BaGdO3 (space group Imma, #74) was studied in HSE, where its calculated bandgap equals 0.00 eV.
YZr (space group Cmcm) was studied in r²SCAN, where its formation enthalpy equals 0.07 eV atom⁻¹.